* monoclinic Al$_{2}$Cu(0 1 0) slab (P2$_{1}$/m, no. 11), d$_{slab}$ = 9.7 Å: hybrid DFT (HSE06) (remark: doubtful: it includes the strain energy of another functional's geometry) surface energy 1.0 J m⁻²
* NaLiZnSe2 (C2/m), (110) surface, 7.6 Å film: DFT (r2SCAN) surface energy 0.5 J m⁻²
* monoclinic Ga$_{4}$NP$_{2}$As(0 1 0) slab (Cm, no. 8), d$_{slab}$ = 3.7 Å: r2SCAN+D4 (remark: doubtful: it includes the strain energy of another functional's geometry) surface energy 0.7 J m⁻²
* tetragonal SrIr$_{2}$In$_{2}$(1 0 0) slab (I4/mmm, no. 139), d$_{slab}$ = 6.7 Å: SevenNet-l3i5 (machine-learned potential) surface energy 0.8 J m⁻²